DFT results

| crystal | system | theory | remark | E_t − E_v (+1/0), a-InGaZnO4 [eV] |
|---|---|---|---|---|
| a Si vacancy with added 4 H near the interface of amorphous SiO2 on amorphous InGaZnO4 | 1.8 Å into the amorphous SiO2 from interface 1 | DFT-r2SCAN | one site in one model; the same calculation in HSE06 missed its lab check | 0.15 |